Simulation summary

silicon, (Zn_{Si}–F_{i}) defect complex, charge +1, spin 1, about Cs symmetry, nucleus: Si with 3 Si at 2.32 to 2.34 Å and 1 Zn at 2.42 Å, 4.2 Å from the atom with the most spin, mean of 2 alike by PBEsol on HSE06 geometries (remark: the ground state is unsure; not fully relaxed; sensitive to the k-mesh) → Voronoi spin population of the atom 0.145 electrons